Compound  Symmetry  Case  Theory  Remark  Result
Ar at the Σ17 (530)[001] symmetrical tilt grain boundary in body-centred cubic Mo  -  1 solute atom per 0.87 nm²  PBEsol  only its sign in r2SCAN was checked against measurements  Rice-Wang strengthening energy per solute atom (positive = strengthening, negative = embrittling), solute left at its as-cleaved site -4.67 eV
hydrogen-free a-SiOC containing 9 at.% carbon (Si42C10O64 cell)  -  reaction Si-O + H2S → Si-SH + H-O of one molecule with one Si-O bond, scission of one 1.68 Å bond chosen for its low-lying transition state, with 3 O and 1 C around the attacked silicon and 2 Si subtending 125° at the leaving oxygen  rev-vdW-DF2 on r²SCAN+rVV10 geometries  barely checked against measurements; the glass is a bond-switching model; probably about 0.2 eV too low, to judge by coupled cluster on molecules  E_TS (vs. free gas + empty glass) 0.44 eV; E_a (from the molecule's lowest state next to the bond) 0.92 eV
α-cristobalite SiO2(101) with 4.9 single silanols per nm²  -  band of the Si-O stretch of OH bonded to Hf and Si (mixed with the motion of the slab's own bonds; one mode per cell) at the reacting site after the step B-O-H* + Hf(NMe2)4 → B-O-Hf(NMe2)3* + HNMe2 (earlier: BCl3 binds at O-H and loses Cl as HCl, then H2O replaces the grafted group's Cl with OH, releasing HCl (twice)), 1.6 nm² cell  r²SCAN+rVV10  such values missed their lab check in r2SCAN+rVV10; the product may have lower forms  harmonic frequency 867 cm⁻¹; harmonic wavenumber after deuteration (H → D) 868 cm⁻¹
amorphous In-Ga oxide (In:Ga = 3:1)  -  O atom (bonded to 4 In at 2.07 to 2.29 Å), defect-free, quenched sample 8  HSE06 on r²SCAN geometries  such values missed their lab check; a learned potential made the glass  NQCC C_Q for ¹⁷O 2.27 MHz
Ge4SeS3  P-1  As on Ge's site, an ordered alloy, on the 2i site with 2 S + 1 Se neighbours at a mean 2.47 Å, with the pure elements as reservoirs  rev-vdW-DF2 with HSE06 band edges  not checked against measurements  defect formation energy E^f for a mid-gap Fermi level 0.98 eV; most stable charge state with the Fermi level at midgap 1 e
non-crystalline In–Ga–Zn oxide with [In]:[Ga]:[Zn] = 2:1:2  -  In atom (with a share of the trapped electrons; neighbours O at 2.05, 2.21 and 2.22 Å; nearest metal Zn at 2.71 Å; 3.73 Å from the defect) at interstitial H (charge -1; as a hydroxyl; nearest metals In at 2.7 Å, Zn at 2.7 Å, Zn at 2.7 Å, Ga at 2.9 Å and Zn at 3.0 Å)  HSE06 ΔSCF on r²SCAN geometries  not checked against measurements; a learned potential made the glass; metals trap two of the electrons, and in HSE06 such forms are almost never as stable as charge +1; includes a lasting rearrangement of the glass; without the cell's charged background, about 0.2 eV higher per unit of positive charge  In 3d core-level binding energy shift relative to the In average in the defect-free film -0.39 eV
Al2SbAs  P-4m2  Sn on Al's site, an ordered alloy, in the growth that favours it most, with chemical potentials relative to the elements of -0.01 eV for Sn and -0.48 eV for Al  r²SCAN+rVV10 with HSE06 band edges + a hydrogenic model with r²SCAN's band mass  not checked against measurements  defect formation energy of the 0 charge state for E_F at the valence band edge 1.05 eV
gaseous YH(tBu)  -  name: (tert-butyl)hydridoyttrium  ωB97M-V//ωB97X-D3(BJ)  not checked against measurements  EA (adiabatic, to the rearranged anion) 0.79 eV
incoming I atom adsorbed on Rh(111) with 9.9 CO per nm² already on the surface  -  slab cell with a surface area of 1.01 nm²  rev-vdW-DF2  this method missed its lab check on clean surfaces  chemisorption or physisorption energy (negative if bound) -2.39 eV; coverage-induced change in adsorption energy from the clean surface (positive if weaker) 1.01 eV
hydroxylated anatase TiO2(001), with 4.7 terminal OH per nm²  -  O atom (in C6H15O3Ti; bonded to C and Ti; one of 2 alike) of the adsorbed product of the step O-H* + Ti(OEt)4 → O-Ti(OEt)3* + EtOH, coverage 0.78 per nm²  r²SCAN ΔSCF on r²SCAN+rVV10 geometries  not checked against measurements; the real surface's full reconstruction is left out; the product may have lower forms  core-level O 1s binding-energy shift (relative to O bonded to C and Ti in gaseous Ti(OEt)4) 0.21 eV; initial-state part of the O 1s shift (relative to O bonded to C and Ti in gaseous Ti(OEt)4) 1.42 eV; final-state (screening) part of the O 1s shift (relative to O bonded to C and Ti in gaseous Ti(OEt)4) -1.21 eV
AlN (aluminum nitride)  -  Si–Sc defect pair (Si_Al–Sc_Al), charge state +1  r2SCAN  such values missed their lab check, which had only other elements  initial-state chemical shift of the Al 2p binding energy with respect to the defect-free host, averaged over 2 atoms located 2.7 Å from the center of the defect 0.60 eV; aluminum 2p initial-state core-level shift (CLS) in binding energy with respect to the pristine crystal, for the one atom with the lower value among 2 inequivalent types 3.5 Å from the center of the defect 0.38 eV; initial-state chemical shift of the aluminum 2p binding energy, referenced to the perfect lattice, for the atom with the higher value of 2 distinct kinds lying 3.5 Å from the centre of the defect 0.61 eV; aluminum 2p initial-state core-level shift (CLS) in binding energy with respect to the pristine crystal, for the one atom with the lower value among 2 inequivalent types 4.1 Å from the center of the defect 0.32 eV; initial-state Al 2p core-level binding energy shift relative to the pristine crystal, averaged over 3 atoms at 4.1 Å from the defect center (higher value of 2 inequivalent site types at that distance) 0.59 eV; initial-state Al 2p core-level binding energy shift relative to the pristine crystal for an atom 4.6 Å from the defect center 0.44 eV
fluorinated α-Al2O3(0001), with 15.3 bridging F per nm², then modified (O replaced by 2 F: 0.7 per nm²)  -  recoil ejection of O from the surface, kick along the outward normal to the O atom, which has 3 O-Al bonds to the surface and lies 4.54 Å below the highest atom, 1.37 nm² cell at 0 K  r²SCAN molecular dynamics  not checked against measurements; it probably has to squeeze past another atom  recoil energy threshold 24.4 eV; recoil threshold in units of the frozen-atom removal energy 2.38
Si0.5Ge0.5(100) with OH on the Si atom and H on the Ge atom of every dimer, alternating sides along the row  -  band of the O-H stretch of weakly hydrogen-bonded OH bonded to Si (2 modes per cell) at the reacting site after the step O-H* + HfCl4 → O-HfCl3* + HCl, 1.2 nm² per periodic cell  rev-vdW-DF2  not checked against measurements; one random arrangement of the alloy; the product may have lower forms  surface-normal component of the infrared intensity per cell 67 km/mol
amorphous Ta2O5  -  reaction Ta-O + H2S → Ta-SH + H-O of one molecule with one Ta-O bond, at one 2.01 Å bond picked for a low transition state, with the attacked Ta bonded to 5 O, and the leaving O to 3 Ta at angles of 100° and 141° to the bond  r²SCAN+rVV10  a learned potential made the glass; rough, as the saddle's unstable mode wasn't resolved; the attacked bond doesn't fully break; the product is barely a minimum  zero-point correction to E_TS, with the free gas and the empty glass as reference 0.06 eV
diamond(111), with one H on each top C atom, after replacing 18.3 H per nm² by Cl  -  removal of one surface atom as CCl(g), 0.88 nm² slab cell  r²SCAN+rVV10  not checked against measurements; a rebuilt layer, which a real surface needn't reach; an upper bound  E_removal (easiest site found, any ligands from the surface) 10.58 eV
free-standing SnO2(001) (α-PbO2-type parent phase, Pbcn, No. 60, thickness of 6 cation layers)  -  Miller indices referred to a 4.7 × 5.7 × 5.2 Å cell, 2×1 surface cell, 3 HF adsorbed per 54 Å² cell on each surface  r²SCAN+rVV10  not checked against measurements  surface energy per unit area (mean of both faces, relative to the crystal and free HF at 0 K) -0.01 J/m²; total energy referenced to the bulk P42/mnm rutile phase and isolated HF molecules (T = 0 K) 37.0 meV per cation; total energy of the uncleaved crystal relative to that of bulk rutile (space group P42/mnm) 41.3 meV per cation; integral adsorption energy per HF, starting from the uncovered film (negative for exothermic uptake) -2.150 eV
reaction ZrCpCl3* → ZrCpCl2* + Cl* on Si-terminated ZrSi2(021) (axes c < a < b)  -  -  harmonic transition-state theory on rev-vdW-DF2  this method missed its lab check on barriers; the barrier may be too low, as DFT didn't follow the whole path  log10 of the forward rate coefficient in s⁻¹ at 200 °C 11.3; log10 of the forward rate coefficient in s⁻¹ at 300 °C 11.6; log10 of the forward rate coefficient in s⁻¹ at 400 °C 11.7; common logarithm of the rate constant of the back reaction in s⁻¹ per site, at 300 °C and unit coverages 3.0; log10 of the reactive sticking probability at 300 °C 0.0
Al(N(CH3)2)2(Me-amd) adsorbed on Al/Cu-terminated η2-CuAl(001) (axes b < c < a)  -  Me-amd: N,N'-dimethylacetamidinate  rev-vdW-DF2  this method missed its lab check  chemisorption or physisorption energy (negative if bound) -3.05 eV; energy of formation from Al(s), CH4(g), NH3(g) and H2(g) 3.66 eV
gas-phase ligand-exchange reaction WH2Cl3 + SiH4 → WH3Cl2 + SiH3Cl  -  -  PBE0-D3(BJ)//ωB97X-D3(BJ)  not checked against measurements; a structure keeps a stray imaginary mode; strong spin-orbit coupling is left out  ΔH_rxn at 298 K 20.8 kJ mol⁻¹
vacuum-separated Hf0.5Zr0.5O2 (010) slab containing 6 cation layers and constructed from the monoclinic structure (space group P21/c)  -  ordered in alternate Hf and Zr planes, both in-plane lattice constants strained by +3%, zero adsorbate coverage  r²SCAN+rVV10  this method missed its lab check  Δd_1,2/d_bulk (cation layers counted from the surface, average of both surfaces) -7.8 %; Δd_2,3/d_bulk (cation layers counted from the surface, average of both surfaces) 2.5 %; Δd_3,4/d_bulk (cation layers counted from the surface, average of both surfaces) -0.5 %
selenium-doped 2H-MoTe2 (P63/mmc) at a doping level of 2.6×10²⁰ atoms/cm³ (1% Te-site substitution)  -  bulk layered material, ordered neutral dopants, lattice constants fixed at pristine r2SCAN+rVV10 values, SOC neglected  TASK on r²SCAN+rVV10 geometries  not checked against measurements  relative conduction band velocity at E_F assuming one electron per dopant (doped over undoped, with the dopant-array band-folding correction) 0.99; Bloch spectral weight of the unfolded CB where E_F would lie if each dopant donated one electron 99 %; Se contribution to the conduction band at the energy reached by filling it with one electron per dopant 0.1 %; replaced-atom character of the undoped conduction band at the energy corresponding to a filling of one electron per dopant 0.2 %
clean (0001) surface of β-Si3N4  -  O atom (bonded to C, and to Si of the surface; O-C 1.34 Å, O-surface Si 1.65 Å) of intact adsorbed dicobalt hexacarbonyl tert-butylacetylene, surface coverage 0.67 nm⁻²  r²SCAN ΔSCF on r²SCAN+rVV10 geometries  its lab check passed, but had no case like this; the surface is metastable, as it has a lower form; partly dissociated, with a bond stretched by over 18%; at best metastable, as a reacted form is lower; a bond of the surface opens  O 1s core-level binding energy (CLBE, from the surface's pre-adsorption vacuum level, aligned to one measured peak) 538.36 eV
HfO2 (amorphous, 6.7 surface F per nm²)  -  Ru atom (bonded to 10 C) of intact adsorbed Ru(EtCp)2, surface coverage 0.84 nm⁻²  PBEsol ΔSCF on r²SCAN+rVV10 geometries  its lab check passed, but had no case like this; one small patch, and a learned potential made the glass; the surface is metastable, as it has a lower form; its calibration, in a metal, may not carry over; less sure for a transition metal in a compound  Ru 3d5/2 core-level binding energy (CLBE, from the surface's pre-adsorption vacuum level, aligned to one measured peak) 285.56 eV
Al4Sb3As  P-43m  H replacing Sb (H_Sb), atomically ordered alloy  HSE06  a further charge may be stable  most positive stable charge state 2 e
a-Si2N2O (1.7 NH2 nm⁻², 3.4 OH nm⁻², 3.4 NH nm⁻²)  -  etch step (*O)Si(OH)3 + H2O(g) → *OH + Si(OH)4(g) (H2O breaking the last Si-O back bond; once the site has reacted with 2 H2O), Si site, reactant r(Si-O) = 1.62, 1.62, 1.63, 1.63 Å, rupture of the 1.62 Å bond, A_cell = 1.18 nm²  RPBE//r²SCAN+rVV10  not checked against measurements; its edge-sharing tetrahedra may be unusually reactive; one patch of a glass that a learned potential made; one site of one small amorphous model; the surface is metastable, as it has a lower form  overall reaction energy (isolated reactants to isolated products) 0.27 eV; final-state energy relative to the separated reactants (products still adsorbed) 0.06 eV; desorption energy of the gas-phase product 0.21 eV
an extra Br atom in amorphous WN  -  mean over cells, without zero-point energy  RPBE on rescaled r²SCAN geometries  not checked against measurements; a site's energy may be too low, if the glass itself settled; a most stable site has a host atom moved to another place, and a lower one may have been missed; the glass itself settled at a site, which makes this unsure; a learned potential made the glass  ΔE_sol per atom from Br2(g) at the lowest-energy site 0.89 eV
an adatom of Au on free-standing monolayer BiOCl  -  -  HSE06  the same atoms are lower as another defect; such sites, shapes and spins missed their lab check  height of the Au atom above the outermost atomic plane (q = +1) 0.87 Å; Q_B(Au) at q = +1 0.29 e; M_tot (spin only, q = -1) 0.0 Bohr magnetons; nearest-neighbor distance of the Au atom (to Bi) in the -1 charge state 2.61 Å; height of the Au atom above the outermost atomic plane (q = -1) 2.68 Å; Q_B(Au) at q = -1 -0.26 e
substitutional nitrogen (N_O) with additional hydrogen near the a-Al2O3/a-InGaZnO4 heterointerface  -  2.7 Å deep in a-Al2O3, measured from interface 1  HISS  one site in one model; includes a wider rearrangement of the stack; an unsure charge correction; the passivant doesn't stay bonded at the defect; its depth differs with its charge; not checked against measurements  passivation reaction energy referenced to H2 molecules, with the Fermi level at mid-gap of amorphous InGaZnO4 (negative = exothermic) -1.80 eV
SiH4 adsorbed on Si-terminated IrSi(011) (axes b < a < c) precovered with 4.4 PF3 per nm²  -  slab cell with a surface area of 1.57 nm²  rev-vdW-DF2  -  adsorbate net charge from Bader charge analysis 0.03 e; work-function difference between the surface with and without the adsorbate -0.02 eV; highest-frequency harmonic mode of the adsorbate 2186 cm⁻¹
cubic SrTiO3  Pm-3m  interstitial Ar  DD-RSH-CAM  -  closest argon–oxygen distance, charge state +2 2.40 Å
a single Bi adatom at an A step (with a square microfacet) of Os(0001)  -  -  RPBE  -  step-foot site energy referenced to the terrace -1.021 eV
the aqueous cleavage of the Sn-O bond of Sn(OH)F2-OSn(OH)3 (a cluster model of SnO2) by acid hydrolysis with H3O⁺  -  3 further explicit waters, etchant at 1 mol/L, hydrolysis  ωB97M-V/C-PCM//B3LYP-D4  this method missed its lab check; the metal has fewer neighbors than in many solids, so may react far more easily than its film; the metal may hold too few waters; ωB97M-V's barriers on metals are below measured ones; forms with a further bridge, which can be much lower, were left out  activation free energy at 25 °C (largest rise from the reactants or any earlier minimum) 66.7 kJ mol⁻¹; common logarithm of the transition-state theory (TST) rate per bond per second in 1 molar etchant at 25 °C 1.1